Calculations on Ba2SrLa2Al2O9(001) [#139] with r²SCAN yield a VBM depth below vacuum of 2.44 eV. With r²SCAN, we obtain for a neutral Se vacancy in Bi2O2Se [I4/mmm] (Se-rich) a formation enthalpy of 1.82 eV. With r²SCAN, we obtain for the (001) surface of CuGeTeO6 [C2] (on: cation) a H2O adsorption energy (ΔE_ads) at a cationic metal or metalloid center of -1.10 eV, a NH3 adsorption energy (ΔE_ads) at a cationic metal or metalloid center of -1.58 eV and an adsorption energy difference (H2O minus NH3) at a metal or metalloid cation site of 0.47 eV. With r²SCAN, we obtain for the (010) surface of Ba2PdAu2 [Cmcm] a surface energy per unit area of 0.31 J/m². With r²SCAN, we obtain for Zr2Mo2C3 [C2/m] a crystallographic density Dx of 7.40 g cm⁻³, a decomposition energy ΔEd (compound minus competing phases) of 6 meV atom⁻¹, an atomisation energy per atom of 7.12 eV per atom and a D(EF) of 0.43 per eV per atom. Calculations on a H interstitial in Cu3PS4 [#31] with the study of a defect (r2SCAN+rVV10, against HSE06's band edges) yield a mid-gap defect formation energy in the most favourable chemical-potential limit of 1.80 eV and a ΔE_form(H_i, q = +1) at the VBM of 0.98 eV. With RPBE, we obtain for MnCo10Al9(210) [#87] a DFT-RPBE NH2 adsorption energy of -0.38 eV. With r²SCAN, we obtain for W2OsN [#194] a magnetization M of 0.00 μ_B/atom. Calculations on GaAl4S8 [#216] with r2SCAN+rVV10 yield a bulk modulus K of 74 GPa. With r2SCAN+rVV10, we obtain for Mg2SnSe2I2 [#166] a magnetization M of 0.00 μ_B/atom. With r2SCAN+rVV10, we obtain for Ca4Ga2As2Te3 [#166] a bulk modulus K of 49 GPa. Calculations on ordered Mg0.5Zn0.5S [#122] with G₀W₀@r2SCAN (with r2SCAN's spin-orbit coupling added) yield a calculated minimum direct band gap (G0W0+SOC) of 4.56 eV and a calculated energy of the minimum direct gap above Eg in G₀W₀ with SO coupling of 0.00 eV.